Computed values

Within HSE06 hybrid DFT, CdHgZn4Se2Te4 (space group C222) (1 + 1 superlattice) is found to have a volume of 26 Å³/atom.
IrSnS (space group P2<sub>1</sub>/c) was studied in DFT (PBEsol), where its volume equals 19 Å³/atom.
Within r2SCAN meta-GGA, Fe2TiSi (space group Fm-3m) is found to have a volume of 11 Å³/atom.
Zr2PtCo3Si4 (space group P-4m2) was studied in r2SCAN meta-GGA, where its volume equals 14 Å³/atom.
Within r2SCAN meta-GGA, HfZrTiRuN<sub>4</sub> (space group Pm) (2:2 superlattice) is found to have a volume of 11 Å³/atom.
LaYIr<sub>2</sub>As<sub>2</sub> (space group Pmm2) (2:2 superlattice) was studied in DFT (PBEsol), where its volume equals 21 Å³/atom.
Ga<sub>3</sub>P<sub>2</sub>As (space group I-4m2) was studied in GFN1-xTB (tight binding), where its volume equals 23 Å³/atom.
ZrS<sub>2</sub> (space group R-3m) was studied in rev-vdW-DF2, where its volume equals 23 Å³/atom.
MnFeNi<sub>4</sub>Si<sub>2</sub> (space group P4/mmm) was studied in DFT (PBEsol), where its volume equals 11 Å³/atom.
In<sub>2</sub>BrCl (space group P4/mmm) (1:1 superlattice) was studied in DFT (PBEsol), where its volume equals 33 Å³/atom.
W2IrPt (space group P2/m) (4 + 4 superlattice) was studied in SevenNet-0 (machine-learned potential), where its volume equals 15 Å³/atom.
CaSn2S3 (space group P-3m1) was studied in r2SCAN meta-GGA, where its volume equals 24 Å³/atom.
Within HSE06 hybrid DFT, LaCuHgAu (space group Amm2) (1:1 superlattice) is found to have a volume of 23 Å³/atom.
Within OFR2, Mo<sub>2</sub>C (space group P-3m1) is found to have a volume of 12 Å³/atom.
HfTiFe<sub>3</sub>As<sub>2</sub> (space group R3m) (1:1 superlattice) was studied in HSE06 hybrid DFT, where its volume equals 13 Å³/atom.
Within SevenNet-0 (machine-learned potential), Fe3CuBi2Sb2Te4 (space group Pm) (1 + 1 superlattice) (remark: not the ground state; doubtful: it relaxed to a cell whose proportions differ from the given one's by over 8%) is found to have a volume of 31 Å³/atom.
Within PET-OMat-S (machine-learned potential), Sn3Ge3S2Se2Te2 (space group Pmn21) (2 + 2 superlattice) is found to have a volume of 27 Å³/atom.
Within HSE06 hybrid DFT, BaPtSnGe<sub>2</sub> (space group I4mm) is found to have a volume of 23 Å³/atom.
Within EAM (force field), Ni<sub>2</sub>ZrTi (space group C2/m) (2:2 superlattice) (remark: doubtful: it relaxed to a cell whose proportions differ from the given one's by over 8%) is found to have a volume of 15 Å³/atom.
Zr<sub>2</sub>V<sub>3</sub>W (space group R-3m) was studied in HSE06 hybrid DFT, where its volume equals 17 Å³/atom.
Within DFT (PBEsol), Co2PtAl3 (space group P4/mmm) is found to have a volume of 12 Å³/atom.
Within r2SCAN meta-GGA, V<sub>5</sub>Cr (space group Cmmm) is found to have a volume of 13 Å³/atom.
Ta<sub>4</sub>AuGa (space group I422) was studied in MACE-MPA-0 (machine-learned potential), where its volume equals 18 Å³/atom.
Within r2SCAN meta-GGA, NaLiTa2O6 (space group R3) (1 + 1 superlattice) is found to have a volume of 11 Å³/atom.